Calculated properties

LC-ωPBE-D3(BJ)/SMD//B3LYP-D4 run on wet-chemical oxidation by aqueous HO2⁻ of the Ge-H bond in GeH(GeH3)(OH)-H (cluster model for germanium), 3 further explicit waters, etchant at 1 mol/L, multistep oxidation (remark: this method missed its lab check; ωB97M-V's barriers for Ge and SiGe are far above those from measured etch rates) finished: overall free-energy barrier ΔG‡ (25 °C, largest climb from the reactants or any earlier minimum) = 136.7 kJ mol⁻¹, per-bond log10 TST rate (rate in s⁻¹) for 1 M etchant at T = 25 °C = -11.2
scalar-relativistic PBE0 run on isolated neutral Rb–Cs atom pair, lowest electronic state found, relative to the separate atoms (remark: not checked against measurements) finished: pair interaction energy at an interatomic distance of 1.4 Å = 71.06 eV, pair interaction energy at an interatomic distance of 1.5 Å = 52.39 eV, pair interaction energy at an interatomic distance of 1.6 Å = 38.32 eV, pair interaction energy at an interatomic distance of 1.8 Å = 20.72 eV, pair interaction energy at an interatomic distance of 2 Å = 11.34 eV, pair interaction energy at an interatomic distance of 2.2 Å = 6.238 eV
GGA-PBEsol run on neodymium-doped wurtzite AlN (33.3% of cation sites), stress-free, one quasi-random Al32Nd16N48 cell (remark: not checked against measurements) finished: cell parameter a = 3.370 Å, cell parameter c = 5.315 Å
GGA-PBEsol run on wurtzite-structure AlN containing 8.33 at.% indium and 8.33 at.% lutetium relative to total cations, stress-free, one quasi-random Al40In4Lu4N48 cell (remark: the same calculation in r2SCAN+rVV10 missed its lab check) finished: thickness-mode electromechanical coupling coefficient kt² = 8.1 %